Compound & Symmetry & Method & Result \\
\hline
MgPtZnIn & F-43m & r2SCAN & volume 17.1 Å³/atom \\
Ba2AgCuBi2 & P-6m2 & PBEsol & formation energy -0.60 eV/atom \\